DFT results

Crystal, Space group, Case, Functional, Remark, Result
cubic BP, -, "S substituting for P (SP), substitution level 1/27", SCAN, doubtful: it includes the strain energy of another functional's geometry, substitution energy 1.8 eV
ordered Sb₂Se₀.₅Te₂.₅, C2/m, "(010) slab, 4.2 Å thick film", PET-OMAD-S (machine-learned potential), -, surface energy 0.2 J/m2